First-principles data

[r²SCAN] α-lithium aluminium oxide [R3̄m, #166]: density = 3.41 g/cm³; vs experiment: density = 3.41 g/cm³ (α)